Task: estimate the HSE06 hybrid DFT result for substitutional Sc on the Ga site complexed with a N interstitial in wurtzite gallium nitride (P6_3mc, no. 186) (N↑ − N↓ equivalent to 2 μB at q = +1 and 1 μB at q = 0).
Answer: total mass-weighted distortion ΔQ (+1/0) 2.70 amu^½ Å and ΔR_max between charge states +1 and 0 0.26 Å

Task: estimate the DFT (PBEsol) result for a random distribution of Cl on the Si sublattice of nickel monosilicide (Pnma, no. 62) (12.0 defects per 100 lattice sites, i.e. 24% of the Si sublattice) (remark: a cell changed shape, which a film might not allow).
Answer: root mean square deviation (RMSD) of atomic positions from the lattice sites 0.30 Å and largest principal strain against the perfect crystal at equal volume, in any cell, uncertain by up to 2 points 4.1 %